Computed values

BiB3O6 in Pca21, interstitial Bi; HSE06; (5+/3+) charge transition level above the VBM 0.72 eV; (5+/3+) charge transition level below the CBM 4.65 eV; (3+/1+) charge transition level above the VBM 3.04 eV; (3+/1+) charge transition level below the CBM 2.33 eV; (1+/0) charge transition level above the VBM 4.40 eV; (1+/0) charge transition level below the CBM 0.98 eV
InIr2Nb2Sb in I-42d, #122, (110) slab, InIr2Nb2Sb termination above InIr2Nb2Sb; r²SCAN; outward relaxation of surface Ir atoms relative to the slab center -0.17 Å; outward relaxation of surface Nb atoms relative to the slab center -0.12 Å; outward relaxation of surface In atoms relative to the slab center 0.17 Å; outward relaxation of surface Sb atoms relative to the slab center 0.22 Å
coesite (silicon dioxide) in C2/c, #15, H_{i} center, at the defect's most favorable μ limit; r2SCAN with HSE06 band edges; midgap formation energy 1.78 eV
BaC4O4 (barium squarate) in I4/mcm, #140, (112) slab, O termination above CO2; r²SCAN; filled surface-state level above Ev 0.44 eV; onset of empty surface states below the bulk CB edge 0.15 eV; directionally averaged tensile surface stress -0.1 N/m
thortveitite (scandium disilicate) in C2/m, #12, (110) slab, 2 O termination above Sc; r²SCAN; filled surface-state level above Ev 0.42 eV; directionally averaged tensile surface stress 2.2 N/m
Ti2Sc2N3 in C2/m, #12, (31-1) slab, Ti termination above Sc2N3; r²SCAN; surface formation energy 1.53 J m⁻²
FeGa3 (iron trigallide) in P4_2/mnm, #136, Si_{Ga} center, on the 8j site with fractional coordinates 0.34, 0.34, 0.26; r2SCAN with HSE06 band edges; no. of unpaired e⁻ (charge +1) 0.00; no. of unpaired e⁻ (charge 0) 1
FeK3O3 in C2/m, #12, (11-1) slab, K termination above K2O; r2SCAN+U; filled surface-state level above Ev 0.11 eV; directionally averaged tensile surface stress 0.7 N/m
SrFe3(P2O7)2 in P21/c, (100) surface, ending in half a plane of FeO2 over O; r2SCAN+U; onset of empty surface states below the bulk CB edge 0.87 eV; directionally averaged tensile surface stress -0.6 N/m
chalcopyrite silver indium telluride, In_{Ag} center, at the defect's most favorable μ limit; r2SCAN+rVV10 with HSE06 band edges (remark: further charges may be stable); midgap formation energy 0.61 eV
GdTe in Fm-3m, (111) surface, ending in half a plane of Te over Gd; r2SCAN+rVV10; μ_loc (topmost Gd atoms) 7.21 μ_B
Ba3O in Cmme, (010) surface, ending in half a plane of Ba over Ba and O; r2SCAN+rVV10; electron work function 2.32 eV
α-Ta2C in P-3m1, dilute Se solute; r²SCAN (remark: it replaces C); ΔH_soln (at solute saturation) 3.98 eV; volume difference relative to the pure host 12.2 Å³ per solute atom; strongest solute–vacancy binding energy among neighboring sites 0.45 eV
olivine-type GaYCaO4 in Pnma, #62, (100) slab, O termination above 2 Ca, from the bulk band edges; r²SCAN; electron affinity 1.27 eV
trigonal antimony triiodide, I_{i} center, Δμ from equilibrium with the host's decomposition products; r2SCAN+rVV10 with HSE06 band edges (remark: further charges may be stable); E_f(q = +4, EF = E_VBM) 0.98 eV; E_f(q = +3, EF = E_VBM) 0.86 eV; E_f(q = +2, EF = E_VBM) 0.97 eV; E_f(q = +1, EF = E_VBM) 0.87 eV; E_f(q = -1, EF = E_VBM) 3.06 eV
CdCu2SiSeS3 in Cm, #8, P_{Si} center; r2SCAN with HSE06 band edges; no. of unpaired e⁻ (charge +1) 0.00; no. of unpaired e⁻ (charge 0) 1; no. of unpaired e⁻ (charge -1) 0.00
LaSc0.25Rh0.75O3 in Pnma, #62, configurationally random alloy; HSE06; Ec(k ≈ (0.38, 0, 0.35)) − E_VBM 2.49 eV; energy gap to the conduction band edge at the zone-boundary point k = (0.5, 0, 0.5) 2.55 eV; Ec(k ≈ (0.05, 0.04, 0.25)) − E_VBM 2.74 eV
baddeleyite-type hafnium dioxide, (Li_{i}–Ca_{Hf}) defect complex; r²SCAN (remark: the host may rearrange around Ca_Hf–Li_i(+1); the host may rearrange around Ca_Hf(0)); pairing energy for (Ca_{Hf}–Li_{i})^1+ formed from Ca_{Hf}^0 + Li_{i}^1+ (energy cost of separating the pair) 0.16 eV
RhCrTi2 in P4/mmm, #123, (001) slab, a half-occupied layer of Rh termination above Ti; r²SCAN; outward relaxation of surface Rh atoms relative to the slab center -0.27 Å
Zn2AgPdSc4 in R-3m, #166, (11-20) slab, Zn2AgPdSc4 termination above Zn2AgPdSc4; r²SCAN; electron work function 3.73 eV
Sr6CaHfB6O18 in R-3, #148, Li_{Sr} center; r2SCAN with HSE06 band edges (remark: further charges may be stable); no. of unpaired e⁻ (charge 0) 1; no. of unpaired e⁻ (charge -1) 0.00
VNbO4 in C2/m, #12, (010) slab, VNbO4 termination above VNbO4; r2SCAN+U; theoretical band gap energy at the crystal face 1.34 eV
Sc2CaS4 in Pnma, #62, Tb_{Ca} center; r2SCAN with HSE06 band edges (remark: 4f levels left out); (1+/0) charge transition level above the VBM 2.24 eV; (1+/0) charge transition level below the CBM 0.02 eV
W3Ba2O10 in C2/m, #12, (100) slab, a half-occupied layer of O termination above O; r2SCAN+U; directionally averaged tensile surface stress -0.2 N/m
Sn3Ba4O10 in I4/mmm, #139, V_{Ba} center, Wyck. 4e, frac. coords 0 0 0.3, defect's lowest-energy growth limit; r2SCAN with HSE06 band edges (remark: further charges may be stable); E_f(q = +2, EF = E_VBM) 4.05 eV; E_f(q = 0, EF = E_VBM) 5.04 eV; E_f(q = -1, EF = E_VBM) 5.09 eV; E_f(q = -2, EF = E_VBM) 6.13 eV
ZnSc2S4 in Fd-3m, (110) surface, ending in half a plane of ScS2 over ZnScS2, from the bulk band edges; HSE06; ionization energy 6.68 eV
Cu2HgSnTe3S in Cm, neutral Hg vacancy, Hg-rich; r2SCAN+rVV10; E_f (unrelaxed) 1.20 eV; net moment change 0.0 μ_B
Ni6MgSi6 in P6/mmm, #191, (10-10) slab, MgNi2Si2 termination above 2 Si; r²SCAN; electron work function 4.12 eV
SrK2P4O12 in I-4, #82, Li_{Sr} center, at the defect's most favorable μ limit; r2SCAN with HSE06 band edges (remark: further charges may be stable); midgap formation energy -0.26 eV
In2SbAs in I-42d, (110) surface, ending in In over SbAs; r2SCAN+rVV10; directionally averaged tensile surface stress 0.6 N/m
AgLa3SiSe7 in P6_3, #173, Mn_{La} center; r2SCAN with HSE06 band edges (remark: further charges may be stable); (2+/0) charge transition level above the VBM 0.04 eV; (2+/0) charge transition level below the CBM 2.32 eV; (0/1-) charge transition level above the VBM 0.48 eV; (0/1-) charge transition level below the CBM 1.88 eV
HgMgSe2 in P3m1, #156, V_{Mg} center; r2SCAN+rVV10 with HSE06 band edges; no. of unpaired e⁻ (charge +2) 0.00; no. of unpaired e⁻ (charge -1) 1; no. of unpaired e⁻ (charge -2) 0.00